According to CCSD(T)//ωB97X-D3(BJ), the ionizing electron–SiF2(NH3) collision in the gas phase that yields the SiF2 cation, a neutral NH3 fragment and 2 free electrons (remark: not checked against measurements) has a thermochemical threshold energy at 0 K of 11.38 eV.